First-principles data

According to r2SCAN+SOC, ScMnRuSi2 (space group I-4m2, #119) has a magnetic anisotropy energy density of 0.86 MJ/m³, a magnetic anisotropy ΔE of 0.41 meV per magnetic atom, a μ₀H_K of 5.1 T, a dimensionless magnetic hardness (κ) of 2.44, a BH_max limit of 36 kJ/m³ and a spin contribution to the magnetization of 0.43 T.
At the DFT (r2SCAN) level, Pd8BBi2 (space group C2/m, #12) shows a L* of 78, a redness (a*) of 2, a CIELAB b* of 3 and a chroma C* of 4.
At the DFT (r2SCAN) level, VCrMn2 (space group P4/mmm, #123) shows a V 3d projected DOS at the Fermi level (states/eV per V atom) of 0.21, a Cr 3d projected DOS at the Fermi level (states/eV per Cr atom) of 0.37 and a Mn 3d projected DOS at the Fermi level (states/eV per Mn atom) of 0.14.
At the r2SCAN+rVV10 level, CsRb2BP2 (space group C2/c, #15) shows an average QTAIM charge of Cs of 0.74 e, an average QTAIM charge of Rb of 0.78 e, an average QTAIM charge of B of -1.14 e and an average QTAIM charge of P of -0.58 e.
At the r2SCAN+rVV10 level, In3AsP2 (space group Cc, #9) shows an elastic stiffness C11 of 117 GPa, an elastic stiffness C12 of 45.8 GPa, an elastic stiffness C13 of 38.2 GPa, an elastic stiffness C22 of 117 GPa, an elastic stiffness C23 of 38.3 GPa and an elastic stiffness C33 of 124 GPa.
According to DFT (r2SCAN), Y2PtGa3 (space group Fmmm) has a σ_abs/V for a small spherical nanoparticle in water at λ = 400–700 nm of 19 μm²/μm³ and a σ_abs/V for a small spherical nanoparticle in water at λ = 700–1350 nm of 6.2 μm²/μm³.
According to DFT (r2SCAN), Ti2CrNiIr2Al2 (space group P-4m2) has a μ_0M of 0.10 T and a spin polarization at the Fermi level of -2 %.
At the DFT (r2SCAN) level, Sc3IrGa3 (space group C2/m, #12) shows a bare conduction-electron plasma energy E_p of 3.07 eV, a minimum unscreened plasma energy over polarizations of 1.57 eV, an energy of the lowest plasmon mode of 14.55 eV, a −ε_1/ε_2 at 633 nm of 0.06, a total solar absorptance of an opaque surface of 44 % and a visible light transmittance of a 10 nm film of 30 %.